DFT results

crystal	symmetry	method	shear modulus [GPa]	Young's modulus [GPa]
AuIn3Pd5	#193	LDA	42	116
ThHf4N6	Cmcm	r2SCAN	131	333
NaLa2RuO6	P21/c	r2SCAN	55	143
FeGaMn2N	#12	r2SCAN	79	196
Sr2MnNbO6	I4/m	r2SCAN+U	79	204
Lu2Mn3Si5	P4/mnc	r2SCAN	92	216
Mn3N	#182	r2SCAN+rVV10	81	190
ordered Hf0.125Zr0.875N	#225	r2SCAN	160	401